Cl4CsRb3 in Im-3m, No. 229 by r²SCAN+rVV10 => total magnetic moment per atom 0.00 μ_B/atom